Calculated properties

We ran LDA on wurtzite AlN with 16.7% Mg and 16.7% Si on the cation sublattice (film orientation (0001), -1% biaxial strain, single quasi-random Al₃₂Mg₈Si₈N₄₈ supercell, lowest unconstrained path located for switching 48 formula units) (remark: not checked against measurements) and found that its energy barrier for polarization reversal is 89.8 meV per formula unit. When the complex formed by a substitutional Zr impurity at the Ga site and a substitutional Zn impurity at the Ga site in monoclinic gallium oxide (charge +1, spin 1/2, on the Ga site with 4 O at a mean 1.84 Å and the Ga site with 6 O at a mean 2.00 Å, about C1 symmetry, nucleus: Zr with 6 O at 1.97 to 2.21 Å, part of the defect, 4.67 Å from the atom with the most spin) is calculated with DD-PBE0 on HSE06 geometries, the e²qQ/h (⁹¹Zr) is -43.1 MHz and the local spin population from Voronoi analysis is 0.000 electrons. We ran RPBE + transition-state theory with a kT/h prefactor on near-interface Si dangling bond (back bonds: 2 Si, 1 O) in HfSiO₄ on Si(001) (0.7 Å into the Si from interface 1, the upper (001) face of Si against HfSiO4, total charge 0, reaction: Si-H + H′2 → Si-H′ + HH′) (remark: one path at one site in one model; the products have a lower arrangement; the same calculation in HSE06 missed its lab check) and found that its base-10 logarithm of the reverse rate constant (s⁻¹) including zero-point energy at 125 °C is -9.3 and its base-10 logarithm of the reverse rate constant (s⁻¹) including zero-point energy at 400 °C is 0.0. We ran PBEsol ΔSCF on r2SCAN+rVV10 geometries on an F atom (bonded to 3 Rh of the surface; one of 2 alike) of the adsorbed product of the step WF5* → WF4* + F* (earlier: WF6 dissociates at its bond to F) on Rh(111) (clean surface) (surface concentration Γ = 1.01 nm⁻²) (remark: not checked against measurements; the product may have lower forms) and found that its F 1s binding energy shift relative to F bonded to W in gas-phase WF₆ (work function of the adsorbate-free surface added) is -5.24 eV. We ran HSE on P21/c monoclinic ZrO₂ with 6.25% La and 6.25% Sc cation-site substitution and 3.12% compensating O-site vacancies (stress-free, Zr₂₈La₂Sc₂O₆₂ SQS supercell, one configuration) (remark: not checked against measurements) and found that its mean high-frequency relative permittivity is 4.42. We ran r²SCAN on P in an interstitial position in orthorhombic dinickel silicide (No. 62) (most stable site, P takes a site of Si and pushes that atom out, P next to 9 Ni, host Ni/Si displaced off the lattice sites) (remark: rough, from a coarse k-mesh) and found that its trace of the relaxation volume tensor is 16.6 Å³. We ran DD-r2SCAN on a substitutional As impurity at the Al site in aluminum nitride (spin-polarized, total moment 1 μB at charge state +1 and 0 μB at charge state 0) (remark: one charge is never the lowest (negative U); one vibration describes it poorly; other motions may carry the capture; such barriers missed their lab check, and real ones can be far lower) and found that its electron capture barrier from Marcus theory (initial charge state +1) is 0.48 eV. We ran r2SCAN+rVV10 on the reaction O(surface) + F2(g) → 2 F(surface) + 1/2 O2(g) on F-modified m-HfO₂(001) with 7.6 nm⁻² bridge-bonded F, after 2:1 F-for-O substitution of 1.9 O nm⁻² (in-plane supercell area: 1.05 nm2) (remark: not checked against measurements; a rebuilt layer, which a real surface needn't reach; the starting surface has a lower form) and found that its mean energy of reaction for building up this coverage from zero is -5.11 eV. When the oxidative reaction of H₂O₂ with the Si–H bond of the silicon model cluster SiH(SiH₃)₂–H in aqueous medium (4 more waters included explicitly, 1 mol dm⁻³ etchant, oxidation proceeds stepwise) is calculated with r2SCAN-D4/SMD//B3LYP-D4 (remark: this method missed its lab check), the Gibbs free energy of activation ΔG‡ at 25 °C for the greatest climb from the reactants or any previously reached minimum is 100.9 kJ/mol and the decadic logarithm of the Eyring–Polanyi rate per bond in s⁻¹ at 25 °C with etchant at 1 mol dm⁻³ is -4.9. We ran r2SCAN+rVV10 on Au_2 on β-Si₃N₄(101̄0) (4.5 NH₂ nm⁻² and 4.5 NH nm⁻²) (minimum-energy configuration found, non-reacted with the surface) (remark: this method missed its lab check; may include a change of the surface itself) and found that its energy released per atom when isolated adatoms aggregate into the cluster (positive if exothermic) is 1.31 eV, its detachment energy of one atom to an isolated adatom is 2.61 eV, its E/atom above the bulk metal is 1.13 eV and its per-atom atomization energy of the supported cluster, to free atoms and the bare surface is 2.68 eV. We ran rev-vdW-DF2 on the band of the Hf-O stretch of OH bonded to Hf and In (mixed with the In-O stretch of OH bonded to Hf and In; one mode per cell) at the reacting site after the step O-HfCl3* + H2O → O-HfCl2(OH)* + HCl (earlier: HfCl4 binds at O-H and loses Cl as HCl) on a-InGaZnO₄ surface at a coverage of 6.9 OH/nm² (slab model with a cell area of 1.2 nm²) (remark: one small patch, and a learned potential made the glass; other bonds also changed, which the equation doesn't show; the product may have lower forms) and found that its d_avg of the bonds involved in the stretching mode is 2.173 Å. We ran HSE06 on r2SCAN geometries on an In atom (bonded to 5 O; 3.40 Å from the defect) at an O vacancy (charge +2; the missing O was bonded to 2 In and 1 Ga; nearest metals In at 2.3 Å, In at 2.4 Å, Ga at 3.3 Å, In at 3.4 Å and In at 3.6 Å) in amorphous oxide of In and Ga in the atomic ratio 1:1 (remark: such values missed their lab check, which had only other elements; a learned potential made the glass) and found that its ¹¹⁵In NMR quadrupolar coupling parameter C_Q is 96 MHz. When the recoil ejection of SiCl(OH) from the surface of α-quartz SiO2(0001) with 9.7 geminal silanols per nm², then modified (OH replaced by Cl: 0.7 per nm²) (kick along the outward normal to the group SiCl(OH) as a whole, which has 2 Si-O bonds to the surface and whose Si lies 1.60 Å below the highest atom, 1.44 nm² cell at 0 K, one trajectory after a recoil of 21.83 eV) is calculated with r2SCAN molecular dynamics, the increase in potential energy at t = 7.49 fs is 2.43 eV, the increase in potential energy at t = 15.15 fs is 5.42 eV, the increase in potential energy at t = 24.83 fs is 8.62 eV, the increase in potential energy at t = 35.63 fs is 11.32 eV, the increase in potential energy at t = 50.92 fs is 13.90 eV and the increase in potential energy at t = 68.92 fs is 15.33 eV. We ran PW6B95-D3(BJ)//ωB97X-D3(BJ) on the gas-phase formation of Sn(OH)₄ and CH₄ from Sn(CH₃)(OH)₃ and H₂O by protonolysis and found that its ΔrH(298 K) is -28.2 kJ/mol. When Y/V co-substituted Pca2₁ Hf₀.₅Zr₀.₅O₂ (Y on 9.38% of cation sites, V on 9.38% of cation sites) (stress-free, Hf₁₃Zr₁₃Y₃V₃O₆₄ SQS supercell, one configuration) is calculated with r2SCAN+rVV10 (remark: the polar phase is strongly distorted), the V effective coordination number is 4.5, the mean bond length at V sites is 1.822 Å, the O effective coordination number is 3.0 and the mean bond length at O sites is 2.079 Å. When the dissociation of adsorbed SiH₂I₂ into adsorbed SiH₂I and I on the Cl-covered, Si-terminated NiSi₂(111) surface (7.8 Cl nm⁻²) (periodic surface cell of 1.15 square nanometres) is calculated with harmonic transition-state theory on rev-vdW-DF2 (remark: this method missed its lab check on clean surfaces' barriers; the surface itself rearranges; the layer rearranges into a higher form than its reference, and a lower one may exist; the barrier may be too high, as the path starts above the reactants' lowest state), the log10 of the reverse rate coefficient in s⁻¹ per surface site at 300 °C, for unit coverages of the reacting species is 4.2.